When a pair of neutral Mo and Ag atoms in vacuum (lowest state found, V(r)/(Z_1Z_2e²/4πε_0r)) is calculated with scalar-relativistic r²SCAN (remark: not checked against measurements), the screening function at r = 1.3 Å is 0.00252, the screening function at r = 1.4 Å is 0.00179, the screening function at r = 1.5 Å is 0.00126, the screening function at r = 1.6 Å is 0.000870, the screening function at r = 1.8 Å is 0.000384 and the screening function at r = 2 Å is 0.000124.
We ran PBEsol on r²SCAN geometries on the midpoint of the slip by 1/6[11-2] on (111) in a random fcc Ir0.5Rh0.5 alloy (without segregation) (remark: not checked against measurements) and found that its GSFE is 625 mJ/m².
We ran RPBE ΔSCF on r²SCAN+rVV10 geometries on a Cl atom (bonded to Ta; Cl-Ta 2.28 Å; one of 2 alike) of intact adsorbed TaCl5 on Ir(111), with a quarter layer of O in fcc hollows (2×2) (coverage 0.98 per nm²) (remark: not checked against measurements; at best metastable, as a reacted form is lower; a bond of the surface opens) and found that its Cl 2p3/2 BE shift (adsorbate-free surface's work function added, ref. Ta-bound Cl in TaCl5 gas, 2.32 Å from its non-H neighbor) is -1.71 eV.
We ran PBEsol on HSE06 geometries on S on O's site in monoclinic HfO2 [P21/c] (charge +3, spin 1/2, on the O site with 3 Hf at a mean 2.08 Å, about C1 symmetry) (remark: this charge is never the stable one) and found that its summed spin population Σρ(Hf) is 0.06 electrons, its summed spin population Σρ(O) is 0.50 electrons and its summed spin population Σρ(S) is 0.45 electrons.
When the initial uptake of HfCl4 after the inhibitor butanethiol (100 Pa; a layer with a one-molecule gap in each cell wherever it stays) on wurtzite CoO(0001) with 5.7 bridging OH per nm² (a model of cobalt's native oxide) versus amorphous SiO2 with 4.1 OH per nm² (P_prec = 10 Pa) is calculated with transition-state theory on rev-vdW-DF2//r²SCAN+rVV10 (no better than guessing on published processes) (remark: this method missed its lab check on sticking probabilities; first steps on ideal surfaces, not a film's selectivity; one patch of a glass that a learned potential made; the slab has a lower form; this approach missed its lab check on selectivity; this method nearly closes the oxide's gap; uptake on oxidised Co is rough), the log10 of the uptake rate ratio, surface-oxidized Co versus SiO2, 150 °C is -10.5, the log10 of the uptake rate ratio, surface-oxidized Co versus SiO2, 250 °C is -9.0 and the log10 of the uptake rate ratio, surface-oxidized Co versus SiO2, 350 °C is -7.6.
We ran transition-state theory on r²SCAN+rVV10 on bis(ethylcyclopentadienyl)ruthenium adsorbed on a full inhibitor layer of acetic acid (bound by AcOH → C2H3O2* + ½ H2; 6.7 per nm²) on clean Cu(111) (1.48 nm² supercell, gas pressure 10 Pa) (remark: not checked against measurements; with estimated vibrations) and found that its log10 of the equilibrium fractional coverage by the intact molecule at 250 °C, ignoring reactions is -10.2.
We ran a mean-field microkinetic model on RPBE//rev-vdW-DF2 (worse than guessing on published processes) on thermal ALD of Ru on Ru(0001) from RuO4, then Si2H6 (doses: 10 Pa for 2 s then 100 Pa for 10 s, with 5 s purges) (remark: this model missed its lab check; etching, with solid SiO2 favoured; that may be false, as this functional puts deposition too far uphill; etching may be this functional's error) and found that its net Ru deposition per ALD cycle at 400 °C is -1.5 atoms/nm².
We ran r²SCAN+rVV10 on the reaction Sc* + 3 F* + CH4(g) → Sc vacancy + ScF2(CH3)(g) + HF(g) at a top Sc atom (originally bonded to 6 F) on hexacoordinate site on the (100) face of ScF3 (surface area of 1.62 nm² per cell) (remark: this method missed its lab check on which materials etch; includes a rearrangement of the surface; the vacancy's form may be peculiar to r2SCAN+rVV10) and found that its overall reaction energy per atom removed is 7.23 eV.